We ran LDA on TaTiN (P4/nmm) and found that its ΔEf is -1.1 eV per atom.

When AlRhF6 (R-3) is calculated with PBEsol, the ΔEf is -2.5 eV per atom.